| Formula | Space group | System | Functional | Remark | Formation energy [eV per atom] |
|---|---|---|---|---|---|
| WMoO6 | Pm | sheet, 1 layer | r2SCAN | doubtful: it includes the strain energy of another functional's geometry | -2.11 |
| NbW4 | #139 | - | MACE-MPA-0 (machine-learned potential) | - | -0.05 |
| ordered Mg0.25Zn0.75S | #156 | - | PBE+D3(BJ) | doubtful: it includes the strain energy of another functional's geometry | -1.01 |
| ordered Mg0.5Cd0.5F2 | #65 | - | LDA | doubtful: it includes the strain energy of another functional's geometry | -3.09 |
| InSb2Se4Br | #12 | two-dimensional structure, 1 layer | PBE+D3(BJ) | - | -0.34 |
| Ba2Pb2Zr3NbO12 | #107 | - | PBEsol | - | -2.83 |
| YAuGe | P63mc | - | PBE | - | -0.86 |
| MoReS3Se | #6 | two-dimensional structure, 1 layer | r²SCAN+rVV10 | doubtful: it includes the strain energy of another functional's geometry | -0.58 |
| GeSi3C3Sn | #8 | - | PET-OMat-S (machine-learned potential) | - | 0.25 |
| TaNb2WO8 | P-1 | - | PBE | doubtful: it includes the strain energy of another functional's geometry | -2.34 |
| HfSnO4 | #109 | - | LAK | doubtful: it includes the strain energy of another functional's geometry | -2.96 |
| ordered In0.75Al0.25P | #38 | - | PET-OMAD-S (machine-learned potential) | - | -0.28 |
| ScInN2 | P4/mmm | - | PBE | doubtful: it includes the strain energy of another functional's geometry | -0.73 |
| ordered Hg0.5Zn0.5O | #65 | - | PBE | - | -0.78 |
| Li3LaCSe | #156 | - | AM05 | doubtful: it includes the strain energy of another functional's geometry | -0.56 |
| FeCoNi | #107 | - | BLYP | doubtful: it includes the strain energy of another functional's geometry | 0.04 |